Calculated properties

* zinc-blende CdSe (F-43m), +0.8% (110) biaxial strain: SCAN calculated minimum direct band gap 0.886 eV [measured: unstrained CdSe (zincblende, F-43m): band gap = 1.7 eV (300 K)]
* Pb2ScTaO6 (Pmm2): HSEsol calculated minimum direct band gap 3.723 eV
* AtIBr2 (Cmc2_1): rVV10 calculated minimum direct band gap 0.865 eV
* Ba2MgS2Br2 (I4/mmm), +2.4% biaxial strain in the (001) plane: HSE calculated minimum direct band gap 3.913 eV, strain energy 8.237 meV per atom, average in-plane stress (tensile positive) 1.841 GPa